Tl2BaTe2 (space group R-3m) by r2SCAN+rVV10 => density 6.97 g/cm3, E$_{compound}$ − E$_{competing}$ phases 19 meV per atom, crystal binding energy relative to isolated atoms 3.42 eV/atom
RbI$_{3}$ (space group C2/m) by rev-vdW-DF2 => density 4.30 g/cm3, E$_{compound}$ − E$_{competing}$ phases 43 meV per atom
CaAgP (space group P63/mmc) by r2SCAN+rVV10 => density 4.83 g/cm3, E$_{compound}$ − E$_{competing}$ phases 31 meV per atom, crystal binding energy relative to isolated atoms 3.83 eV/atom
LiCd$_{2}$Br$_{2}$Cl$_{3}$ (space group P3m1) by r2SCAN+D4 => density 4.00 g/cm3, E$_{compound}$ − E$_{competing}$ phases 33 meV per atom
SrLuTe2 (space group R-3m) by r2SCAN meta-GGA => density 6.80 g/cm3, E$_{compound}$ − E$_{competing}$ phases 52 meV per atom, crystal binding energy relative to isolated atoms 4.29 eV/atom, D(E$_{F}$) 0.42 per eV per atom
Ti$_{4}$AlPN$_{2}$ (space group P$\bar{6}$m2) by GGA-PBEsol => density 4.65 g/cm3, D(E$_{F}$) 0.32 per eV per atom
BaMnGe (space group P4/nmm) by r2SCAN+rVV10 => density 5.59 g/cm3, crystal binding energy relative to isolated atoms 3.80 eV/atom, D(E$_{F}$) 0.119 per eV per atom
Li$_{2}$InSn$_{2}$ (space group I4/mmm) by r2SCAN meta-GGA => density 5.66 g/cm3, E$_{compound}$ − E$_{competing}$ phases 142 meV per atom, crystal binding energy relative to isolated atoms 2.59 eV/atom, D(E$_{F}$) 0.38 per eV per atom